Crystal  Symmetry  Case  Method  Remark  Result
4H-CSi  #186  B dopant on a Si site neighboring the C self-interstitial (B$_\text{Si}$–C$_\text{i}$), charge-state-specific ground-state geometry  hybrid DFT (HSE06)  not checked against measurements  lowest principal value of the elastic dipole (positive if it expands the crystal) (charge 0) -6.2 eV; middle principal value of the elastic dipole (positive if it expands the crystal) (charge 0) -4.3 eV; highest principal value of the elastic dipole (positive if it expands the crystal) (charge 0) 22.3 eV
m-HfO$_2$  -  Si dopant on a Hf site neighboring an Y dopant on a Hf site (Si$_\text{Hf}$–Y$_\text{Hf}$), charge-state-specific ground-state geometry  DD-r²SCAN  not checked against measurements  lowest principal value of the elastic dipole (positive if it expands the crystal) (charge -1, Fermi level at the valence band top) 6.9 eV; middle principal value of the elastic dipole (positive if it expands the crystal) (charge -1, Fermi level at the valence band top) 11.3 eV; highest principal value of the elastic dipole (positive if it expands the crystal) (charge -1, Fermi level at the valence band top) 20.5 eV